Ti5S8 [No. 12], under biaxial strain of +2.4% in the (001) plane by TPSS -> DOS near E_F (about ±0.4 eV) 0.608 states/eV per atom